Calculated properties

Compound	System	Theory	Remark	Result
amorphous In-Ga-Zn-O (In:Ga:Zn = 1:3:6)	12 O atoms (those within 4 Å of the defect) at an O vacancy holding one H (charge -1; as H on metal; the missing O was bonded to 1 Ga and 3 Zn; nearest metals Ga at 1.8 Å, Zn at 1.9 Å, Zn at 2.2 Å, Zn at 2.6 Å and Zn at 3.3 Å)	r²SCAN	not checked against measurements; a learned potential made the glass; metals trap two of the electrons, and in HSE06 such forms are almost never as stable as charge +1; without the cell's charged background, about 0.2 eV higher per unit of positive charge	mean initial-state ΔE$_B$(O 1s) relative to the same atoms with no defect 0.18 eV
amorphous In-Zn oxide (In:Zn = 2:1)	20 O atoms (those within 4 Å of the defect) at an O vacancy holding one H (charge -1; as H on metal; the missing O was bonded to 3 In and 1 Zn; nearest metals Zn at 1.8 Å, In at 1.8 Å, In at 2.2 Å, Zn at 2.9 Å and In at 3.2 Å)	r²SCAN	not checked against measurements; a learned potential made the glass; it may ionize in a larger cell; metals trap two of the electrons, and in HSE06 such forms are almost never as stable as charge +1; without the cell's charged background, about 0.2 eV higher per unit of positive charge	mean initial-state ΔE$_B$(O 1s) relative to the same atoms with no defect 0.01 eV
InGaZnO$_4$ (amorphous, low density, 5.24 g/cm³)	96 O atoms, defect-free, quenched sample 3	r²SCAN	not checked against measurements; a learned potential made the glass	average initial-state chemical shift in O 1s binding energy for the 4 sites that are 3-fold coordinated by indium, referenced to the mean over all oxygen sites -0.18 eV; O 1s XPS binding energy shift from the all-O average (initial-state approximation, mean of the 6 sites bonded to 3 In and 1 Zn) -0.14 eV; O 1s XPS binding energy shift from the all-O average (initial-state approximation, mean of the 12 sites bonded to 1 In and 2 Ga) 0.05 eV; mean initial-state O 1s BE shift from the all-site mean for the 5 sites with 1 In, 2 Ga and 1 Zn nearest neighbours 0.19 eV; mean initial-state O 1s BE shift from the all-site mean for the 9 sites with 1 In, 1 Ga and 1 Zn nearest neighbours -0.15 eV; O 1s XPS binding energy shift from the all-O average (initial-state approximation, mean of the 5 sites bonded to 1 In and 2 Zn) -0.45 eV
amorphous In-Ga-Zn-O (In:Ga:Zn = 2:1:2)	91 O atoms, defect-free, quenched sample 3	r²SCAN	not checked against measurements; a learned potential made the glass	O 1s XPS binding energy shift from the all-O average (initial-state approximation, mean of the 12 sites bonded to 2 In and 2 Zn) 0.05 eV; average initial-state chemical shift in O 1s binding energy for the 4 sites that are 3-fold coordinated by indium, referenced to the mean over all oxygen sites -0.36 eV; O 1s XPS binding energy shift from the all-O average (initial-state approximation, mean of the 6 sites bonded to 3 In and 1 Ga) 0.19 eV; O 1s XPS binding energy shift from the all-O average (initial-state approximation, mean of the 6 sites bonded to 3 In and 1 Zn) 0.15 eV; average initial-state chemical shift in O 1s binding energy for the 5 sites that are 4-fold coordinated by indium, referenced to the mean over all oxygen sites 0.14 eV; O 1s XPS binding energy shift from the all-O average (initial-state approximation, mean of the 4 sites bonded to 1 In and 2 Ga) 0.12 eV
indium zinc oxide (amorphous, 1 In per 1 Zn)	12 O atoms (those within 4 Å of the defect) at an O vacancy (charge +2; the missing O was bonded to 1 In and 3 Zn; nearest metals Zn at 1.9 Å, In at 2.1 Å, Zn at 2.2 Å, Zn at 3.1 Å and Zn at 3.2 Å)	r²SCAN	not checked against measurements; a learned potential made the glass; without the cell's charged background, about 0.2 eV higher per unit of positive charge	mean initial-state ΔE$_B$(O 1s) relative to the same atoms with no defect 0.09 eV
amorphous In-Ga-Zn-O (In:Ga:Zn = 4:1:1)	11 O atoms (those within 4 Å of the defect) at an O vacancy (charge 0; the missing O was bonded to 3 In and 1 Zn; nearest metals Zn at 1.9 Å, In at 2.0 Å, In at 2.1 Å, In at 2.3 Å and In at 3.7 Å)	r²SCAN	not checked against measurements; a learned potential made the glass; it may ionize in a larger cell	mean initial-state ΔE$_B$(O 1s) relative to the same atoms with no defect 0.17 eV
indium gallium oxide (amorphous, 3 In per 1 Ga)	13 O atoms (those within 4 Å of the defect) at an O vacancy (charge 0; the missing O was bonded to 4 In; nearest metals In at 1.9 Å, In at 2.1 Å, In at 2.3 Å, In at 3.0 Å and Ga at 3.2 Å)	r²SCAN	not checked against measurements; a learned potential made the glass; it may ionize in a larger cell	mean initial-state ΔE$_B$(O 1s) relative to the same atoms with no defect -0.02 eV
monoclinic HfO2(010) between Mo(110) electrodes	model's 5 O atoms bonded to two Hf and one Mo in the monoclinic HfO2(010) in a stack	PBEsol on r2SCAN geometries	atoms' shifts narrowly missed their lab check; one small model of the interface; the shift's zero is unsure by a few tenths of an eV	initial-state ⟨ΔBE⟩ of O 1s vs. the monoclinic HfO$_2$(010) average at 3–5.5 Å from the metal -0.08 eV; min ΔE$_{init}$(O 1s) relative to the mean binding energy 3–5.5 Å from the metal in monoclinic HfO$_2$(010) -0.27 eV; maximum initial-state (IS) O 1s core-level binding-energy shift, with zero at the mean line 3–5.5 Å into the monoclinic HfO$_2$(010) from the metal 0.18 eV
amorphous In-Ga-Zn-O (In:Ga:Zn = 1:4:1)	12 O atoms (those within 4 Å of the defect) at an O vacancy (charge +2; the missing O was bonded to 2 In and 1 Ga; nearest metals Ga at 2.2 Å, In at 2.5 Å, In at 2.6 Å, Ga at 3.1 Å and In at 3.4 Å)	r²SCAN	not checked against measurements; a learned potential made the glass; without the cell's charged background, about 0.2 eV higher per unit of positive charge	mean initial-state ΔE$_B$(O 1s) relative to the same atoms with no defect 0.36 eV
Al$_2$O$_3$-covered In$_{0.5}$Ga$_{0.5}$As(110)	model's 73 O atoms bonded to three Al in the amorphous Al2O3 in a stack	PBEsol on HSE06 geometries	atoms' shifts narrowly missed their lab check; one small model of the interface; the alloy is an ordered stand-in	average initial-state O 1s core-level shift relative to the mean binding energy inside the amorphous Al$_2$O$_3$ 0.06 eV; initial-state O 1s XPS shift (minimum, referenced to the average peak position inside the amorphous Al$_2$O$_3$ film) -0.86 eV; maximum initial-state O 1s core-level shift relative to the mean line inside the amorphous Al$_2$O$_3$ 1.02 eV
indium zinc oxide (amorphous, 1 In per 3 Zn)	12 non-hydroxyl O atoms (those within 4 Å of the defect) at interstitial H (charge -1; as a hydroxyl; nearest metals Zn at 2.2 Å, Zn at 2.4 Å, Zn at 2.4 Å, Zn at 2.4 Å and Zn at 2.4 Å)	r²SCAN	not checked against measurements; a learned potential made the glass; it may ionize in a larger cell; metals trap two of the electrons, and in HSE06 such forms are almost never as stable as charge +1; without the cell's charged background, about 0.2 eV higher per unit of positive charge	mean initial-state ΔE$_B$(O 1s) relative to the same atoms with no defect -0.02 eV
amorphous In-Ga-Zn-O (In:Ga:Zn = 3:1:1)	12 O atoms (those within 4 Å of the defect) at an O vacancy (charge 0; the missing O was bonded to 3 In; nearest metals In at 1.9 Å, In at 1.9 Å, In at 2.0 Å, Ga at 3.5 Å and In at 3.8 Å)	r²SCAN	not checked against measurements; a learned potential made the glass	mean initial-state ΔE$_B$(O 1s) relative to the same atoms with no defect 0.07 eV
gallium zinc oxide (amorphous, 5 Ga per 1 Zn)	15 non-hydroxyl O atoms (those within 4 Å of the defect) at interstitial H (charge +1; as a hydroxyl; nearest metals Ga at 2.3 Å, Ga at 2.4 Å, Zn at 2.4 Å, Ga at 2.7 Å and Ga at 2.8 Å)	r²SCAN	not checked against measurements; a learned potential made the glass; without the cell's charged background, about 0.2 eV higher per unit of positive charge	mean initial-state ΔE$_B$(O 1s) relative to the same atoms with no defect -0.04 eV
amorphous In-Ga-Zn-O (In:Ga:Zn = 2:3:1)	13 O atoms (those within 4 Å of the defect) at an O vacancy holding one H (charge -1; as H on metal; the missing O was bonded to 1 In and 2 Ga; nearest metals Ga at 1.6 Å, Ga at 2.2 Å, In at 2.5 Å, Ga at 2.7 Å and Ga at 3.5 Å)	r²SCAN	not checked against measurements; a learned potential made the glass; it may ionize in a larger cell; metals trap two of the electrons, and in HSE06 such forms are almost never as stable as charge +1; without the cell's charged background, about 0.2 eV higher per unit of positive charge	mean initial-state ΔE$_B$(O 1s) relative to the same atoms with no defect -0.17 eV
amorphous In-Ga-Zn-O (In:Ga:Zn = 4:2:3)	96 O atoms, defect-free, quenched sample 6	r²SCAN	not checked against measurements; a learned potential made the glass	O 1s XPS binding energy shift from the all-O average (initial-state approximation, mean of the 11 sites bonded to 2 In and 1 Ga) -0.09 eV; mean initial-state O 1s BE shift from the all-site mean for the 11 sites with 2 In, 1 Ga and 1 Zn nearest neighbours 0.13 eV; O 1s XPS binding energy shift from the all-O average (initial-state approximation, mean of the 7 sites bonded to 2 In and 1 Zn) -0.29 eV; O 1s XPS binding energy shift from the all-O average (initial-state approximation, mean of the 9 sites bonded to 2 In and 2 Zn) 0.15 eV; average initial-state chemical shift in O 1s binding energy for the 6 sites that are 3-fold coordinated by indium, referenced to the mean over all oxygen sites -0.11 eV; O 1s XPS binding energy shift from the all-O average (initial-state approximation, mean of the 7 sites bonded to 3 In and 1 Zn) 0.25 eV
indium zinc oxide (amorphous, 1 In per 5 Zn)	78 O atoms, defect-free, quenched sample 1	r²SCAN	not checked against measurements; a learned potential made the glass	O 1s XPS binding energy shift from the all-O average (initial-state approximation, mean of the 9 sites bonded to 2 In and 2 Zn) 0.07 eV; O 1s XPS binding energy shift from the all-O average (initial-state approximation, mean of the 4 sites bonded to 1 In and 2 Zn) -0.46 eV; O 1s XPS binding energy shift from the all-O average (initial-state approximation, mean of the 32 sites bonded to 1 In and 3 Zn) 0.04 eV; average initial-state chemical shift in O 1s binding energy for the 25 sites that are 4-fold coordinated by zinc, referenced to the mean over all oxygen sites -0.04 eV; average initial-state chemical shift in O 1s binding energy for the 3 sites that are 5-fold coordinated by zinc, referenced to the mean over all oxygen sites 0.30 eV